| Crystal | Symmetry | System | Method | DOS within ~0.2 eV of E_F [states/eV per atom] |
|---|---|---|---|---|
| MoCr | Pm-3m | (110) surface, 8.4 Å film | r2SCAN | 1.016 |
| Sn1 Ta8 | I4/mmm, #139 | - | HSE06 | 0.768 |
| (0001)-oriented C40 TiSi2 surface | - | film 4.4 angstroms in thickness | WC | 0.738 |
| Au2 Pb1 Y2 | - | (100) surface slab, thickness of about 8 Å, with substitution of the outermost Au by Cd | GAM | 0.749 |